Calculated properties

[HSE06 hybrid DFT] CoIrPt4Al8 in C2/m, -0.8% biaxial strain in the (010) plane: volume per atom = 14.6 Å³ per atom
[BEEF-vdW] Ca5In in No. 12: volume per atom = 38.3 Å³ per atom
[DFT (PBEsol)] Ta2V4FeIr in No. 6, under uniaxial strain of +1% in the [010] direction: volume per atom = 14.0 Å³ per atom
[DFT-LDA] Ga5Al3Te3Se5 in No. 156, under 0.5 GPa: volume per atom = 25.2 Å³ per atom